compound & symmetry & functional & bulk elastic modulus [GPa] \\
\hline
Sn2SiGe3 & Imm2 & SevenNet-l3i5 (machine-learned potential) & 58 \\